## Ba4NiP12Pt7 (space group P-1)
PET-OMat-S (machine-learned potential) results
formation energy: -0.86 eV per atom

## CaCu2GeS4 (space group I-42m)
HSE06 results
formation energy: -0.88 eV per atom

## Ag2Cs3I (space group C2/c)
WC results
remark: doubtful: it includes the strain energy of another functional's geometry
formation energy: -0.40 eV per atom

## Cu2GeO3 (space group Cc)
r2SCAN+D3(BJ) results
formation energy: -0.97 eV per atom

## B20 nickel monosilicide (space group P2_13)
LDA results
remark: doubtful: it includes the strain energy of another functional's geometry
formation energy: -0.49 eV per atom
experiment: NiSi (Pnma): formation enthalpy = -20.6 kcal/mol (298 K)

## Au2CuNi3Sn6 (space group P-31m)
SevenNet-l3i5 (machine-learned potential) results
formation energy: -0.20 eV per atom

## AlGaSSe (space group P3m1), sheet, 1 layer
rVV10 results
formation energy: -0.72 eV per atom

## WSi4C5 (space group R3m)
PBEsol results
formation energy: -0.03 eV per atom

## Al2As3BIn2N2 (space group Pm)
TM results
remark: doubtful: it includes the strain energy of another functional's geometry
formation energy: -0.12 eV per atom

## BGa2Ti2Y2 (space group C2/m)
LDA results
remark: doubtful: it includes the strain energy of another functional's geometry
formation energy: -0.32 eV per atom

## AgC2GaV4 (space group P-6m2)
r2SCAN+D3(BJ)-ATM results
remark: doubtful: it includes the strain energy of another functional's geometry
formation energy: -0.46 eV per atom

## Ni4CuSe8 (space group F-43m)
r2SCAN+rVV10 results
formation energy: -0.33 eV per atom

## As2Ba4S (space group Fd-3m)
r2SCAN results
formation energy: -1.55 eV per atom

## CaLa4Te5 (space group I4/mmm)
PBEsol results
formation energy: -1.61 eV per atom

## LaZr2Ga2 (space group I4/mmm)
PBEsol results
formation energy: -0.45 eV per atom

## AgO7Se2Ta (space group Cmcm)
rev-vdW-DF2 results
formation energy: -1.48 eV per atom

## Co3Pt4W2 (space group C2/m)
LDA results
remark: doubtful: it includes the strain energy of another functional's geometry
formation energy: -0.21 eV per atom

## Ag2Au2La (space group I4/mmm)
PBEsol results
formation energy: -0.41 eV per atom

## AsAu2KO4 (space group I-42m)
r2SCAN results
formation energy: -0.83 eV per atom

## strontium hexafluorogermanate (SrGeF6) (space group Fm-3m)
N12 results
remark: doubtful: it includes the strain energy of another functional's geometry
formation energy: -3.18 eV per atom

## LiNaPb2Br6 (space group R3)
r2SCAN results
formation energy: -1.45 eV per atom

## Br6Cd2Sn (space group C2/m), sheet, 1 layer
rVV10 results
formation energy: -1.02 eV per atom

## ordered PbS0.5Se0.5 (space group Fmmm)
PBEsol results
formation energy: -0.55 eV per atom

## AlAsGa3N2P (space group Pm)
rMS-RPBEl results
formation energy: -0.30 eV per atom